{"formula": "ordered Hf₀.₅Zr₀.₅O₂", "sg": "P1̄, triclinic", "case": "substitutional cerium impurity at the hafnium site (Ce_Hf), atomically ordered alloy", "xc": "r2SCAN with HSE06 band edges", "remark": "such peaks were too low in GaN; not checked against measurements", "peak emission energy E_em for hole capture at charge -1 (if radiative) [eV]": 2.85}
{"formula": "elementary step HCOOH* → COOH* + H* on PF₃-covered Ru(0001) with 2.9 preadsorbed PF₃ per nm²", "case": "lateral cell area: 1.02 nm²", "xc": "rev-vdW-DF2", "remark": "not checked against measurements", "ΔE_rxn (species adsorbed separately) [eV]": -0.62}
{"formula": "amorphous indium-zinc oxide (2:1 In:Zn)", "case": "Zn atom (bonded to 4 O; 3.00 Å from the defect) at interstitial H (charge -1; as H on metal; nearest metals Zn at 1.6 Å, Zn at 2.2 Å, Zn at 2.7 Å, In at 2.8 Å and Zn at 3.0 Å)", "xc": "LAK on r2SCAN geometries", "remark": "such values missed their lab check; a learned potential made the glass; usually not the lowest form at this charge; includes a lasting rearrangement of the glass", "QCC C_Q for Zn-67 [MHz]": 22.9}
{"formula": "diamond cubic Si", "sg": "Fd-3m", "case": "Bi on Si's site next to Te on Si's site, net spin 1 μB at charge +2 and 0 μB at charge +1", "xc": "DD-r2SCAN", "remark": "one charge is never the lowest (negative U); it has rearranged away from the named sites; the pair isn't bound at some charges", "offset ΔQ of the potential energy curve minima for charge states +2 and +1 [amu^½ Å]": 9.02, "ΔR_max between charge states +2 and +1 [angstrom]": 0.59}
{"formula": "fluorinated β-Ga2O3(010), with 11.6 F per nm²", "case": "reaction Ga* + 3 F* + CF3COOH(g) → Ga vacancy + GaF2(CF3COO)(g) + HF(g) at a top Ga atom (originally bonded to 3 F and 2 O), 1.37 nm² cell", "xc": "rev-vdW-DF2//r2SCAN+rVV10", "remark": "r2SCAN+rVV10 missed its lab check on which materials etch; the surface is metastable, as it has a lower form", "overall energy of reaction per atom etched [eV]": 3.72}
{"formula": "reaction Ni(CH2CHCH2)(Cp)* → Ni(Cp)* + CH2CHCH2* on Ni/Si-terminated NiSi(111) precovered with 2.6 N(CH3)2 per nm²", "case": "lateral cell area: 1.16 nm²", "xc": "optB88-vdW//rev-vdW-DF2", "remark": "the same calculation in rev-vdW-DF2 missed its lab check on clean surfaces' barriers; the layer rearranges into a higher form than its reference, and a lower one may exist; the barrier may be too high, as the path starts above the reactants' lowest state", "barrier height from the adsorbed reactant to the transition state [eV]": 0.86}
{"formula": "AlH(CH₃) on Al-terminated θ-CuAl₂(001) with 6.8 preadsorbed I atoms per nm²", "case": "lateral cell area: 1.46 nm²", "xc": "r2SCAN+rVV10//rev-vdW-DF2", "remark": "the same calculation in rev-vdW-DF2 missed its lab check on clean surfaces; the surface itself rearranges", "E_f relative to Al(s) and CH₄(g) [eV]": -0.30}
{"formula": "2H-MoTe2 (P63/mmc) with W on 4.17% of the Mo sites (5.4×10²⁰ cm⁻³)", "case": "bulk layered crystal, periodic array of neutral dopants, at the undoped r2SCAN+rVV10 lattice, no spin-orbit coupling", "xc": "TASK on r2SCAN+rVV10 geometries", "remark": "not checked against measurements", "E_c(K) − E_CBM in the undoped host [eV]": 0.027, "Δ(E_K − E_CBM) of the conduction valley at K on doping [eV]": 0.002, "depth of the K valence valley below the VBM, undoped host [eV]": 0.038, "doped-minus-undoped depth of the valence valley at K below the valence band edge [eV]": -0.006}
{"formula": "reaction Hf(NH3)CpCl3* → HfCpCl3* + NH3* on Hf/N-terminated HfN(100)", "xc": "optB88-vdW//rev-vdW-DF2", "remark": "this method puts whole depositions too far uphill; an adsorbate's ring lies on the surface, and has nearly left its metal", "ΔE_rxn (species adsorbed separately) [eV]": -0.03}
{"formula": "clean (1̄11) surface of HfO₂ in the monoclinic phase", "case": "band of the Mo-O stretch of O bonded to Hf and Mo (one mode per cell) at the reacting site after the step MoCl5 → MoCl4* + Cl*, A_cell = 1.3 nm²", "xc": "rev-vdW-DF2", "remark": "not checked against measurements; the product may have lower forms", "IR band intensity per simulation cell (electric field along the surface normal) [km/mol]": 50}
{"formula": "(101) face of alpha-cristobalite SiO₂ carrying 4.9 hydroxyls per square nanometre as single silanols", "case": "N atom (in C10H24N3O3W; bonded to 2 C and W) of the adsorbed product of the step O-W(NtBu)2(NMe2)* + O3 → O-W(NtBu)2(NMeCH2-OOOH)* (earlier: W(NtBu)2(NMe2)2 binds at O-H and loses NMe2 as HNMe2), at a coverage of 0.61/nm²", "xc": "HSE06 ΔSCF on r2SCAN+rVV10 geometries", "remark": "not checked against measurements; the product may have lower forms", "core-level nitrogen 1s binding-energy shift relative to N bonded to 2 C and W in gaseous W(NtBu)2(NMe2)2 [eV]": 0.89}
{"formula": "Zr substituting for one Co atom at a depth of 4.3 Å in Co/Si-terminated CoSi(100)", "xc": "rev-vdW-DF2", "remark": "this method missed its lab check on pure metals; the clean slab may be magnetic", "Zr-for-Co substitutional energy E_subst (reference states: pure solid Zr, pure ferromagnetic solid Co) [eV]": 2.88}